DFT results

[r2SCAN+rVV10] titanium carbide (100) (Fm3̄m) deposited on dicalcium silicide (100) (Pnma) (remark: this method failed a lab check: work of separation): ideal work of separation = 1.01 J/m²
[r2SCAN+rVV10] tungsten diphosphide (010) (Cmc2₁) deposited on titanium aluminide (101) (P4/mmm): ideal work of separation = 2.81 J/m², minimum interfacial distance = 2.31 angstrom, ΔΦ (WP₂ relative to TiAl) = 0.66 eV
[r2SCAN+rVV10] molybdenum phosphide (101̄1) (P6̄m2) deposited on trinickel diselenide (101̄1) (R32): ideal work of separation = 2.51 J/m², minimum interfacial distance = 2.18 angstrom, ΔΦ (MoP relative to Ni₃Se₂) = -0.42 eV
[r2SCAN+rVV10] yttrium disilicate (110) with a rhodium(111) overlayer (remark: this method failed a lab check: a work of adhesion's change between two substrates): ideal work of separation = 1.24 J/m², metal–substrate work of adhesion Wa (not exceeding 2σ_metal) = 1.24 J/m², wetting angle = 122 degrees
[r2SCAN+rVV10] molybdenum ditelluride (001) (P2₁/m) deposited on NdZn(110) (Pm3̄m): ideal work of separation = 1.35 J/m², minimum interfacial distance = 2.72 angstrom, ΔΦ (MoTe₂ relative to NdZn) = 1.45 eV
[r2SCAN+rVV10] tin dioxide (110) (P4₂/mnm) deposited on Ca₅P₃O₁₂F(112̄0) (P6₃/m): ideal work of separation = 1.49 J/m², minimum interfacial distance = 2.02 angstrom, interfacial dipole shift = 2.30 eV
[r2SCAN+rVV10] beryllium oxide (101̄0) with an antimony(0001) overlayer (remark: this method failed a lab check: a work of adhesion's change between two substrates): ideal work of separation = 0.28 J/m², metal–substrate work of adhesion Wa (not exceeding 2σ_metal) = 0.28 J/m², wetting angle = 94 degrees
[r2SCAN+rVV10] copper diselenide (001) (Pnnm) deposited on 4H silicon carbide (101̄0) (remark: this method failed a lab check: work of separation): ideal work of separation = 2.26 J/m²
[r2SCAN+rVV10] lanthanum aluminate (101̄0) with a copper(001) overlayer (remark: this method failed a lab check: a work of adhesion's change between two substrates): ideal work of separation = 1.00 J/m², metal–substrate work of adhesion Wa (not exceeding 2σ_metal) = 1.00 J/m², wetting angle = 120 degrees
[r2SCAN+rVV10] P63/mmc BaAgSb(10-12) on C2/c Nb2O5(001): ideal work of separation = 1.25 J/m², minimum interfacial distance = 2.64 angstrom, interfacial dipole shift = -1.56 eV
[r2SCAN+rVV10] Pb(001) on Si-ended Mo3Si(110) (A15 structure): ideal work of separation = 1.27 J/m², metal–substrate work of adhesion Wa (not exceeding 2σ_metal) = 0.93 J/m², wetting angle = 0 degrees, equilibrium interface separation deq = 2.17 angstrom
[r2SCAN+rVV10] zirconium(101̄0) (P6₃/mmc) deposited on Nb₆C₅(111̄) (C2/m): ideal work of separation = 5.33 J/m², minimum interfacial distance = 2.21 angstrom, ΔΦ (Zr relative to Nb₆C₅) = -0.53 eV
[r2SCAN+rVV10] Im-3m Cs(100) on Fm-3m TaN(100): ideal work of separation = 0.59 J/m², minimum interfacial distance = 3.03 angstrom, ΔΦ (Cs relative to TaN) = -1.00 eV
[r2SCAN+rVV10] Ti-terminated calcium titanate (010) with an iridium(111) overlayer (remark: this method failed a lab check: a work of adhesion's change between two substrates): ideal work of separation = 1.49 J/m², metal–substrate work of adhesion Wa (not exceeding 2σ_metal) = 1.49 J/m², wetting angle = 119 degrees
[r2SCAN+rVV10] N-terminated ditantalum nitride (0001) with a niobium(110) overlayer: ideal work of separation = 4.92 J/m², metal–substrate work of adhesion Wa (not exceeding 2σ_metal) = 4.92 J/m², wetting angle = 11 degrees, equilibrium interface separation deq = 1.34 angstrom
[r2SCAN+rVV10] YZn(111) (Pm3̄m) deposited on SmSI(0001) (R3̄m) (remark: this method failed a lab check: work of separation): ideal work of separation = 0.46 J/m²